First-principles data

HSE06 on r²SCAN geometries predicts that a Zn atom (bonded to 4 O; 3.43 Å from the defect) at interstitial H (charge -1; as H on metal; nearest metals Ga at 1.5 Å, Zn at 2.7 Å, Ga at 2.8 Å, Ga at 3.0 Å and In at 3.0 Å) in low-density non-crystalline InGaZnO4 (mass density 5.24 g/cm³) (remark: such values missed their lab check; a learned potential made the glass; usually not the lowest form at this charge) has a ⁶⁷Zn C_Q of -25.7 MHz. LDA gives antipolar orthorhombic (Pbca) ZrO2 with Y on 6.25% of the cation sites and compensating vacancies on 1.56% of the O sites, with the dopants filling adjacent cation planes in turn, normal to the polar phase's b axis (stress-free, Zr30Y2O63 cell) (remark: not checked against measurements) a calculated band-gap energy (counting any defect levels) of 3.45 eV. LAK on r²SCAN geometries predicts that an In atom (bonded to 6 O; 3.50 Å from the defect) at interstitial H (charge -1; as H on metal; nearest metals Ga at 1.7 Å, In at 1.9 Å, Zn at 2.2 Å, Ga at 3.0 Å and In at 3.4 Å) in amorphous In-Ga-Zn oxide (In:Ga:Zn = 3:1:2) (remark: such values missed their lab check, which had only other elements; a learned potential made the glass; the structure isn't a minimum in HSE06; usually not the lowest form at this charge) has a ¹¹⁵In quadrupole coupling C_Q (eQV_zz/h) of -168 MHz. HSE06 predicts that W_Zr in lead zirconate titanate 50/50 (Pb2ZrTiO6) (R3m) (remark: a further charge may be stable) has a max. stable charge state q of 2 e and a lowest thermodynamically stable charge state of 0.00 e. B2GP-PLYP-D3(BJ)//ωB97X-D3(BJ) gives dissociative ionization of gaseous Fe(CO)3(PH3) by electron impact to give Fe(CO)2(PH3) + CO⁺ + 2 e⁻ (remark: not checked against measurements; the double hybrid and the other functionals disagree; a ground state's spin is unsure; spin-contaminated; an electronic state is unsure) a thermochemical threshold Eth(0 K) of 16.31 eV. rev-vdW-DF2//r²SCAN+rVV10 predicts that the reaction Ga* + NMe3(g) → Ga(NMe3)* at a top Ga atom (originally bonded to 3 F and 2 O) on fluorinated β-Ga2O3(010) with 11.6 F/nm² (in-plane supercell area: 1.37 nm2) (remark: not checked against measurements; the surface is metastable, as it has a lower form) has a reaction energy of the ligand's uptake of -1.66 eV. transition-state theory on rev-vdW-DF2//r²SCAN+rVV10 predicts that the reaction [C2H6N]* + HfCp2Cl2 → Cl* + [C2H6N]Hf(C5H5)2Cl (HfCp2Cl2 = dichlorobis(cyclopentadienyl)hafnium) at a full inhibitor layer of bis(dimethylamino)dimethylsilane (bound by SiMe2(NMe2)2 → SiC4H12N* + C2H6N*; 1.3 per nm²) on bare W(110) slab (cell footprint 1.48 nm², gas pressure set to 10 Pa) (remark: not checked against measurements; from a constrained structure, not a true saddle; with estimated vibrations) has a common logarithm of the forward reaction rate coefficient (per second, from the adsorbed state) at 250 °C of -4.3. transition-state theory on HSE06-D3(BJ)//r²SCAN+rVV10 gives the reaction O-H* + SnCl4 → O-SnCl3* + HCl on methylated amorphous SiO2 (a model of SiOCH), with 2.8 Si-CH3 and 1.4 OH per nm² (1.45 nm² cell, gas at 10 Pa) (remark: not checked against measurements; one patch of a glass that a learned potential made; the slab may have a lower form) an Arrhenius desorption energy E_des of the gaseous product, T = 250 °C of 0.26 eV and a decadic logarithm of the rate constant for release of the gaseous product from the surface in s⁻¹ at 250 °C of 11.9. HSE06 + transition-state theory with r²SCAN prefactors predicts that interstitial H in amorphous Ga-Zn oxide (Ga:Zn = 1:2) (156-atom sample no. 2) (remark: a learned potential made the glass; the activation energy is too high, to judge by measurements) has a base-10 logarithm of the defect diffusivity in cm²/s at 100 °C in the +1 charge state of -22.1, a base-10 logarithm of the defect diffusivity in cm²/s at 200 °C in the +1 charge state of -17.8, a base-10 logarithm of the defect diffusivity in cm²/s at 300 °C in the +1 charge state of -15.1 and a base-10 logarithm of the defect diffusivity in cm²/s at 400 °C in the +1 charge state of -13.2. rev-vdW-DF2 with HSE06 band edges predicts that S_N in silicon carbodiimide nitride (Si2CN4) (Aea2) (substitution at the 8b Wyckoff site, 1-fold coordinated by carbon, mean distance 1.21 Å, chemical potentials set to those of the pure elements) (remark: not converged with the cell's size; not checked against measurements) has a formation energy ΔEf with the Fermi level at the center of the bandgap of 2.41 eV and a lowest-formation-energy charge state at midgap of 0.00 e. HSE06 predicts that O-deficient site (V_O) with added N close to the a-HfO2/a-InGaZn4O7 interface (6.7 Å deep in a-InGaZn4O7, measured from interface 1) (remark: one site in one model; includes a wider rearrangement of the stack; not checked against measurements) has a N binding energy at fixed charge state q = +1 (free-atom reference, positive = bound) of 3.97 eV. r2SCAN gives an O atom (bonded to 2 In and 1 Ga; 3.79 Å from the defect) at interstitial H (charge +1; as a hydroxyl; nearest metals In at 2.5 Å, In at 2.8 Å, In at 2.9 Å, In at 3.1 Å and In at 3.1 Å) in a-In–Ga–Zn–O with cation ratio In:Ga:Zn = 3:1:1 (remark: such values missed their lab check; a learned potential made the glass) a C_Q(¹⁷O) of 4.64 MHz and an EFG asymmetry parameter η of 0.59. r2SCAN predicts that antipolar orthorhombic (Pbca) HfO2 with Zr on 75% of the cation sites, with the dopants filling adjacent cation planes in turn, normal to the polar phase's a axis (stress-free, Zr24Hf8O64 cell) has a pseudocubic lattice parameter, shortest axis of 5.035 Å, an intermediate edge length of the pseudocubic cell of 5.089 Å and a longest pseudocubic lattice parameter of 5.260 Å. binary-encounter-Bethe (BEB) theory on Hartree-Fock orbitals with an ωB97M-V threshold predicts that gaseous WBr4 (name: tungsten tetrabromide) (remark: not checked against measurements; Hartree-Fock's electronic state may differ from DFT's) has a total electron-impact ionization cross section Q_ion(10 eV) of 0.372 Å², a total electron-impact ionization cross section Q_ion(12 eV) of 0.876 Å², a total electron-impact ionization cross section Q_ion(15 eV) of 3.50 Å², a total electron-impact ionization cross section Q_ion(20 eV) of 8.69 Å², a total electron-impact ionization cross section Q_ion(30 eV) of 14.7 Å² and a total electron-impact ionization cross section Q_ion(50 eV) of 18.9 Å². transition-state theory on rev-vdW-DF2//r²SCAN+rVV10 gives the reaction Ru(PhEt)(Et-chd) → Ru(PhEt)* + Et-chd* (Ru(PhEt)(Et-chd) = (1-ethyl-1,4-cyclohexadiene)(ethylbenzene)ruthenium) at a full inhibitor layer of butylphosphonic acid (bound by BuPO3H2 → PC4H10O3* + ½ H2; 5.6 per nm²) on bare TiN(100) (1.78 nm² cell, gas at 10 Pa) (remark: not checked against measurements; a structure isn't fully relaxed; a surface atom is drawn up, over an unknown barrier; from a constrained structure, not a true saddle; its electronic state is in doubt; with estimated vibrations) a common logarithm of the forward reaction rate coefficient (per second, from the adsorbed state) at 250 °C of -93.9. B2GP-PLYP-D3(BJ)//ωB97X-D3(BJ) gives the gas-phase dissociation SiF2(NEt2) → SiF2 + NEt2 (remark: not checked against measurements) a bond strength (BDE, 0 K) of 2.08 eV.